{"compound": "In2SeS", "space_group": "Pmn2_1, No. 31", "method": "PBEsol", "enthalpy of mixing ΔH_mix from the Pnnm end members InS and InSe [meV per atom]": 6.274}
{"compound": "In4Se3S", "space_group": "Pm, No. 6", "method": "PBE0", "remark": "doubtful: it includes the strain energy of another functional's geometry", "enthalpy of mixing ΔH_mix from the Pnnm end members InS and InSe [meV per atom]": 3.595}